Task: estimate the DFT (LDA) result for the (110) surface of BaCaSn6 (P4/mmm).
Answer: surface energy σ 0.61 J/m2

Q: What does r2SCAN+rVV10 give for a (11-21) slab of Ca2Si (P63/mmc, hexagonal)?
A: The E_vac − E_VBM is 3.36 eV.

Q: What does r2SCAN+rVV10 give for Y(O2)F (P-6m2, hexagonal)?
A: The calculated energy gap is 3.56 eV.

Q: What does r2SCAN+U give for LiFe2Ga2RhO8 (P43212) (temperature: 300, grain: 50) (remark: without scattering by spins)?
A: The largest eigenvalue of κ_lat (r2SCAN+U, phonon BTE, T = 300 K) is 17.55 W/(m·K), the average κL at room temperature without isotope scattering (r2SCAN+U, phonon BTE) is 17.43 W/(m·K), the a-axis lattice thermal conductivity κ_lat at room temperature (r2SCAN+U, phonon BTE) is 17.55 W/(m·K), the lattice thermal conductivity along the b axis at room temperature (BTE, r2SCAN+U) is 17.55 W/(m·K) and the c-axis lattice thermal conductivity at room temperature from the Boltzmann transport equation with r2SCAN+U is 16.98 W/(m·K).

Q: What does DFT (r2SCAN) give for Zn2PtO4 (Cmmm, orthorhombic)?
A: The volumetric mass density is 8.13 g/cm^3, the energy relative to competing phases is 86 meV/atom and the cohesive energy of the solid is 4.00 eV per atom.

Q: What does DFT (r2SCAN) give for AuCu3-type YSn3 (Pm-3m)?
A: The volumetric mass density is 7.14 g/cm^3, the energy relative to competing phases is 82 meV/atom, the cohesive energy of the solid is 3.87 eV per atom and the DOS at the Fermi level is 0.60 per eV per atom.

Q: What does DFT (r2SCAN) give for TaOBr3 (P21/m)?
A: The calculated minimum direct band gap is 2.92 eV.

Q: What does DFT (r2SCAN) give for BaNi2P2 (I4/mmm, tetragonal)?
A: The atomic volume is 18.4 Å3/atom.

Q: What does DFT (r2SCAN) give for α-NaVO3?
A: The ε_elec from r2SCAN is 3.17.

Task: estimate the DFT (r2SCAN) result for In4B9Se9 (P-1, triclinic).
Answer: bulk modulus B0 11 GPa

Q: What does HSE06+D3 give for WSi4As2P4 (P-6m2, hexagonal) (temperature: 300)?
A: The lattice thermal conductivity along the most conductive direction at room temperature from the Boltzmann transport equation with HSE06 is 106.82 W/(m·K), the direction-averaged LTC in the isotopically pure limit at room temperature (phonon BTE at the HSE06 level) is 75.12 W/(m·K), the fractional four-phonon scattering rate Γ4/Γ_tot of heat-carrying phonons at room temperature from the HSE06 Boltzmann transport equation (BTE) is 10.4 %, the thermal-conductivity-weighted median phonon mean free path at room temperature from HSE06 BTE calculations is 219.7 nm, the κ_lat (a axis, 300 K, HSE06 BTE) is 106.82 W/(m·K) and the b-axis lattice thermal conductivity at room temperature (HSE06, phonon BTE) is 106.82 W/(m·K).

Q: What does r2SCAN+rVV10 give for the (0001) surface of ScBr3 (R-3c)?
A: The surface energy σ is 0.28 J/m2.

Q: What does DFT (r2SCAN) give for In2MoO6 (P321, trigonal)?
A: The atomic volume is 12.2 Å3/atom.

Q: What does DFT (r2SCAN) give for Li2LuScCO2 (P21/m)?
A: The low-frequency dielectric constant is 43.8.

Task: estimate the r2SCAN+rVV10 result for Cd3SiAs6 (Pnn2).
Answer: bulk modulus B0 53 GPa

Task: estimate the DFT (r2SCAN) result for LiMgB3C3 (P6322, hexagonal).
Answer: shear modulus 127 GPa and Young's modulus E 304 GPa